| crystal | symmetry | theory | R(450 nm) [%] | R(550 nm) [%] | R(633 nm) [%] | R(650 nm) [%] |
|---|---|---|---|---|---|---|
| orthorhombic V₂MnGa | Immm, no. 71 | r2SCAN meta-GGA | 56 | 54 | 53 | 53 |
| Sc6SnTe5 | C2/m | r2SCAN+rVV10 | 31 | 34 | 34 | 33 |
| orthorhombic BaSnBi | Cmcm, no. 63 | r2SCAN+rVV10 | 56 | 57 | 56 | 56 |
| orthorhombic Cu₅Sn | Cmmm, no. 65 | r2SCAN meta-GGA | 52 | 57 | 76 | 77 |
| Y8C3OS3 | R-3m | r2SCAN meta-GGA | 31 | 31 | 29 | 28 |
| tetragonal Zr₅HgIn₄ | P4/mmm, no. 123 | r2SCAN meta-GGA | 46 | 45 | 47 | 47 |
| Nb3Ru | P4/mmm | r2SCAN meta-GGA | 62 | 71 | 70 | 70 |
| tetragonal MoAl | P4/nmm, no. 129 | r2SCAN meta-GGA | 56 | 48 | 44 | 44 |